Calculated properties

We ran HSE06 on Fe on Ga's site next to N on O's site in beta-Ga2O3 (space group C2/m) (charge +1, spin 5/2, on the Ga site with 6 O at a mean 2.00 Å and the O site with 3 Ga at a mean 1.87 Å, about Cs symmetry, nucleus: Ga with 6 O at 1.93 to 2.07 Å, 3.07 Å from the atom with the most spin, mean of 2 alike) and found that its nuclear quadrupole coupling constant (NQCC) of gallium-69 is 10.3 MHz, its EFG asymmetry (V_xx − V_yy)/V_zz is 0.25, its Voronoi spin population of the atom is 0.003 electrons, its N_s↑ − N_s↓ in the atom's PAW sphere is 0.001 electrons, its PAW-sphere p spin population of the atom is 0.001 electrons and its N_d↑ − N_d↓ in the atom's PAW sphere is 0.001 electrons.
We ran transition-state theory on RPBE with r2SCAN+rVV10's prefactor on a single Mg adatom at an A step (with a square microfacet) of Re(0001) (remark: the same calculation in r2SCAN+rVV10 missed its lab check on barriers) and found that its interlayer mass-transport rate per path, hopping mechanism, downward, at 25 °C is 840000 s⁻¹, its interlayer mass-transport rate per path, hopping mechanism, downward, at 100 °C is 1.8e+07 s⁻¹, its interlayer mass-transport rate per path, hopping mechanism, downward, at 250 °C is 5.6e+08 s⁻¹ and its interlayer mass-transport rate per path, hopping mechanism, downward, at 400 °C is 3.9e+09 s⁻¹.
When the reaction Si3H8(g) → SiH(SiH3)2* + H* (dissociative adsorption; SiH(SiH3)2 goes to the Sn atom and H to the Ge atom) at the two atoms of one dimer (bare Ge and bare Sn) on clean Ge(001)-2×1 (2.56 nm² cell) is calculated with r2SCAN+rVV10 (remark: not checked against measurements), the energy of adsorption before reaction, with negative values for bound states is -0.71 eV and the reaction energy at the most stable site found, from separated reactants to product is -1.76 eV.
When a Ta cluster of 4 atoms on the Si(111) surface, each top Si site bearing a single CH3 (most stable configuration found, no reaction with the surface) is calculated with rev-vdW-DF2 (remark: the same calculation in r2SCAN+rVV10 missed its lab check; may include a change of the surface itself; includes a change of depth between the clusters; rests on an intact structure that is metastable against reacting with the surface), the detachment energy of one atom to an isolated adatom is 6.40 eV.
When Cl on O's site in amorphous Ga-Zn oxide (Ga:Zn = 2:1) is calculated with r²SCAN (remark: a learned potential made the glass; not checked against measurements; some of its traps are shallow in r2SCAN, and may ionise in a larger cell), the σ of ε(+1/-1) over sites is 0.34 eV.
We ran transition-state theory on r2SCAN+rVV10 on Sn adatom at a close-packed Au(100) step (remark: this method missed its lab check on barriers) and found that its interlayer mass-transport rate per path, hopping mechanism, downward, at 25 °C is 0.00064 s⁻¹, its interlayer mass-transport rate per path, hopping mechanism, downward, at 100 °C is 0.83 s⁻¹, its interlayer mass-transport rate per path, hopping mechanism, downward, at 250 °C is 3000 s⁻¹ and its interlayer mass-transport rate per path, hopping mechanism, downward, at 400 °C is 270000 s⁻¹.
We ran HSE06 on r2SCAN geometries on an O atom (bonded to 2 In and 2 Ga; 2.47 Å from the defect) at interstitial H (charge -1; as H on metal; nearest metals In at 1.8 Å, In at 1.9 Å, Ga at 2.9 Å, Ga at 3.0 Å and Ga at 3.1 Å) in non-crystalline In–Ga–Zn oxide with [In]:[Ga]:[Zn] = 3:2:1 (remark: such values missed their lab check; a learned potential made the glass; usually not the lowest form at this charge; includes a lasting rearrangement of the glass) and found that its ¹⁷O quadrupole coupling constant (C_Q) is -3.02 MHz.
We ran r²SCAN on layered hexagonal (held flat) AlN with In on 4.17% of the cation sites and La on 4.17% of the cation sites (stress-free, one quasi-random Al44In2La2N48 cell) (remark: the same calculation in HSE06 missed its lab check) and found that its calculated bandgap energy (counting any defect levels) is 2.99 eV.
When the reaction Zr* + 4 F* + 3 CF3COOH(g) → ZrF(CF3COO)3(g) + 3 HF(g) at the added Zr atom (originally bonded to 6 F) on β-ZrF4(100) slab with one ZrF4 unit added (1.54 nm² slab cell) is calculated with RPBE//r2SCAN+rVV10 (remark: r2SCAN+rVV10 missed its lab check on which materials etch), the overall reaction energy per atom removed is 1.12 eV.
When P trapped at a vacancy of Si in TiSi2 (space group Fddd) is calculated with r2SCAN+rVV10 on rescaled r2SCAN geometries (remark: not checked against measurements; the lowest interstitial has a host atom off its site, which may take a high barrier to reach; in the undisturbed crystal it would dissolve less, bind to vacancies more strongly and perhaps move faster), the common logarithm of the vacancy content per matrix atom that puts half of the P in P–vacancy complexes at 100 °C is -68.6, the common logarithm of the vacancy content per matrix atom that puts half of the P in P–vacancy complexes at 400 °C is -37.8 and the common logarithm of the vacancy content per matrix atom that puts half of the P in P–vacancy complexes at 800 °C is -23.5.
When a complex of a substitutional Y impurity at the Hf site and a substitutional Al impurity at the Hf site (Y_{Hf}–Al_{Hf}) in ordered Hf0.5Zr0.5O2 (space group Pc) (polar orthorhombic polymorph, (001) planes occupied alternately by hafnium and zirconium, defect with net charge -1, electron spin 1/2 and symmetry close to C1) is calculated with HSE06 (remark: this charge is never the stable one), the spin population summed over all Al atoms is -0.01 electrons, the spin population summed over all Hf atoms is 0.00 electrons, the spin population summed over all O atoms is 1.02 electrons, the spin population summed over all Y atoms is 0.00 electrons and the spin population summed over all Zr atoms is -0.01 electrons.
We ran harmonic transition-state theory on RPBE//rev-vdW-DF2 on the reaction CH2CO* → CH2* + CO* on Si-terminated MnP-type RhSi(011) (b < a < c) with 15.2 Si per nm² preadsorbed (slab cell with a surface area of 1.58 nm²) (remark: an adsorbed state may be short-lived; the surface itself rearranges) and found that its log10 of the reverse rate coefficient in s⁻¹ per surface site at 300 °C, for unit coverages of the reacting species is 3.7.
We ran r2SCAN on r2SCAN+rVV10 geometries on a Hf atom (bonded to 4 O, and to O of the surface) of intact adsorbed Hf(OEt)4 on amorphous SiO2 surface with Si-CH3 species at an areal density of 4.1 nm⁻² (adsorbed at an areal density of 0.34/nm²) (remark: one small patch, and a learned potential made the glass) and found that its Q_Bader of Hf (ground state) is 2.58 e, its net Bader charge of the core-ionized hafnium atom, core-hole charge included is 2.73 e and its Bader electron gain ΔN of the adsorbate in response to core ionization (overestimates the transferred charge) is 0.07.
When the reaction Si-N + CH3OH → Si-OCH3 + H-N of one molecule with one Si-N bond in amorphous Si2N2O (at one 1.72 Å bond picked for a low transition state, with the attacked Si bonded to 1 O and 3 N, and the leaving N to 3 Si at angles of 87° and 122° to the bond) is calculated with rev-vdW-DF2 on r2SCAN+rVV10 geometries (remark: barely checked against measurements; a learned potential made the glass; probably about 0.2 eV too low, to judge by coupled cluster on molecules; the attacked bond doesn't fully break), the E(TS) − E(free molecule) − E(empty glass) is 0.96 eV and the E_a (from the molecule's lowest state next to the bond) is 0.99 eV.
We ran r²SCAN on a substitutional Be impurity at the Nb site (Be_{Nb}) in ζ-Nb2O5 (remark: this charge state isn't settled) and found that its r_min(Be–O), charge state q = +3 is 1.58 Å, its off-center displacement of Be (charge state +3) is 1.63 Å, its r_min(Be–O), charge state q = +2 is 1.53 Å, its off-center displacement of Be (charge state +2) is 1.29 Å, its r_min(Be–O), charge state q = +1 is 1.56 Å and its off-center displacement of Be (charge state +1) is 0.97 Å.
We ran r2SCAN+rVV10 on r2SCAN geometries on an extra Ir atom in amorphous Ga2O3 (mean over cells' lowest sites) (remark: not checked against measurements; a learned potential made the glass; charge or spin leaves the guest in some cells) and found that its (+/-) defect level above the top of the valence band is 2.52 eV.